AuPtLa<sub>2</sub> [Amm2] by PBE -> electronic DOS in a window of about ±0.4 eV centered on the Fermi energy 0.783 states/eV per atom
In2GaTe3 [P-3m1] by SCAN -> electronic DOS in a window of about ±0.4 eV centered on the Fermi energy 0.388 states/eV per atom
LaCoSi [P4/nmm], neutral Co-on-Si antisite, 24-atom cell by PBEsol -> electronic DOS in a window of about ±0.4 eV centered on the Fermi energy 0.850 states/eV per atom
InZrMgC [P-6m2], B<sub>C</sub> defect, 1 in 8 by r2SCAN -> electronic DOS in a window of about ±0.4 eV centered on the Fermi energy 0.297 states/eV per atom
Al<sub>2</sub>Co<sub>3</sub>GeO<sub>8</sub> [Imm2], Ni<sub>Co</sub> defect (6-fold site), 1 in 6 by PBEsol -> electronic DOS in a window of about ±0.4 eV centered on the Fermi energy 0.386 states/eV per atom, DOS spin polarization near E<sub>F</sub> 9.83 %, cell spin magnetic moment 1.336 Bohr magnetons, maximum atom-resolved spin moment 2.171 Bohr magnetons
Sn2S3Te [P3m1], neutral Te-on-Sn antisite (next to 6 S), 24-atom cell by r2SCAN+D3(BJ) -> electronic DOS in a window of about ±0.4 eV centered on the Fermi energy 0.199 states/eV per atom
Al<sub>3</sub>CuNiPt [R3m], Sn<sub>Al</sub> defect (next to 3 Al, 3 Cu, 3 Ni and 1 Pt), 1 in 12 by r2SCAN+SOC -> electronic DOS in a window of about ±0.4 eV centered on the Fermi energy 0.475 states/eV per atom
Ru2Rh3Co3 [P3m1], Zn substituting for Rh (site 1 of 3), 8.33% Zn by LDA -> electronic DOS in a window of about ±0.4 eV centered on the Fermi energy 1.304 states/eV per atom, DOS spin polarization near E<sub>F</sub> -13.22 %, cell spin magnetic moment 20 Bohr magnetons, maximum atom-resolved spin moment 1.574 Bohr magnetons
Li3Pb [Fm-3m] by PW91 -> electronic DOS in a window of about ±0.4 eV centered on the Fermi energy 0.311 states/eV per atom
SnTaS<sub>2</sub> [P6<sub>3</sub>/mmc] by PW91 (remark: doubtful) -> electronic DOS in a window of about ±0.4 eV centered on the Fermi energy 0.252 states/eV per atom
Re<sub>3</sub>MoS<sub>4</sub>Te<sub>4</sub> [R3m] by PBEsol (remark: doubtful) -> electronic DOS in a window of about ±0.4 eV centered on the Fermi energy 0.245 states/eV per atom
ordered Zr<sub>0.75</sub>Ti<sub>0.25</sub>N [P4/mmm], Cl<sub>N</sub> defect (next to 1 Ti and 5 Zr), 1 in 16 by r2SCAN -> electronic DOS in a window of about ±0.4 eV centered on the Fermi energy 0.387 states/eV per atom
MoTi [Cmmm] by PBEsol -> electronic DOS in a window of about ±0.4 eV centered on the Fermi energy 1.120 states/eV per atom
AgTe<sub>3</sub> [Im-3m] by PBE (remark: doubtful) -> electronic DOS in a window of about ±0.4 eV centered on the Fermi energy 0.519 states/eV per atom
WSiC<sub>2</sub> [P6<sub>3</sub>mc] by PBEsol -> electronic DOS in a window of about ±0.4 eV centered on the Fermi energy 0.390 states/eV per atom
ordered Sn<sub>0.875</sub>Ge<sub>0.125</sub> [P-43m] by PBE -> electronic DOS in a window of about ±0.4 eV centered on the Fermi energy 0.120 states/eV per atom
nickel monosilicide [Pmmn], Al<sub>Si</sub> defect, 25% Al by PBEsol -> electronic DOS in a window of about ±0.4 eV centered on the Fermi energy 0.216 states/eV per atom
VTi<sub>2</sub>WO<sub>8</sub> [Cmm2] by r2SCAN -> electronic DOS in a window of about ±0.4 eV centered on the Fermi energy 0.340 states/eV per atom, DOS spin polarization near E<sub>F</sub> 70.10 %, maximum atom-resolved spin moment 1.498 Bohr magnetons
ruthenia [Pa-3], H<sub>O</sub> defect, 1 in 16 by PW91 (remark: doubtful: the average over energy may be far from the value at the Fermi level itself, and can even change the other way) -> electronic DOS in a window of about ±0.4 eV centered on the Fermi energy 0.513 states/eV per atom
PtIrSi<sub>2</sub> [Pmn2<sub>1</sub>], Ru<sub>Ir</sub> defect, 25% Ru by r2SCAN (remark: doubtful: the average over energy may be far from the value at the Fermi level itself, and can even change the other way) -> electronic DOS in a window of about ±0.4 eV centered on the Fermi energy 0.169 states/eV per atom
Ti<sub>2</sub>ZrHfN<sub>4</sub> [I-4m2], neutral V<sub>Ti</sub> defect (site 1 of 2), 32-atom cell by r2SCAN -> electronic DOS in a window of about ±0.4 eV centered on the Fermi energy 0.350 states/eV per atom
β-BaZn2As2 [I4/mmm], neutral Zn vacancy, 25-atom cell by PBEsol -> electronic DOS in a window of about ±0.4 eV centered on the Fermi energy 0.284 states/eV per atom
WTaN<sub>2</sub> [Pmm2], Cl<sub>N</sub> defect (next to 4 Ta and 2 W), 1 in 16 by PBE -> electronic DOS in a window of about ±0.4 eV centered on the Fermi energy 0.400 states/eV per atom
In2GaTe2Se [P3m1] by r2SCAN -> electronic DOS in a window of about ±0.4 eV centered on the Fermi energy 0.362 states/eV per atom
Au<sub>5</sub>W<sub>3</sub> [Im-3m] by optB88-vdW -> electronic DOS in a window of about ±0.4 eV centered on the Fermi energy 1.105 states/eV per atom
MoReO<sub>6</sub> [P4/mmm] by PBEsol -> electronic DOS in a window of about ±0.4 eV centered on the Fermi energy 0.158 states/eV per atom
TaBaO<sub>3</sub> [R-3m], under -2% of biaxial strain in the (111) plane by PBEsol -> electronic DOS in a window of about ±0.4 eV centered on the Fermi energy 0.221 states/eV per atom
Ge<sub>2</sub>Si<sub>2</sub>C [R3m] by PBEsol -> electronic DOS in a window of about ±0.4 eV centered on the Fermi energy 0.159 states/eV per atom
MoNbSe<sub>4</sub> [P-6m2], neutral Mo<sub>Se</sub> defect (next to 3 Mo), 24-atom cell by LDA -> electronic DOS in a window of about ±0.4 eV centered on the Fermi energy 0.575 states/eV per atom
MoTiS<sub>2</sub>Te<sub>2</sub> [P-6m2], N<sub>S</sub> defect, 1 in 8 by LDA (remark: doubtful) -> electronic DOS in a window of about ±0.4 eV centered on the Fermi energy 0.552 states/eV per atom
MoNbB<sub>4</sub> [Immm] by PBEsol -> electronic DOS in a window of about ±0.4 eV centered on the Fermi energy 0.380 states/eV per atom, direction-averaged ω<sub>p</sub> 6.541 eV, mean ρ<sub>0</sub> × λ over crystal directions 7.513 10⁻¹⁶ Ω m², mixing energy relative to NbB<sub>2</sub> and MoB<sub>2</sub> in the P6/mmm structure -1.833 meV atom⁻¹
Al<sub>4</sub>Fe<sub>2</sub>Be<sub>5</sub> [C2/m], Li<sub>Be</sub> defect (site 3 of 3), 1 in 15 by rSCAN -> electronic DOS in a window of about ±0.4 eV centered on the Fermi energy 0.365 states/eV per atom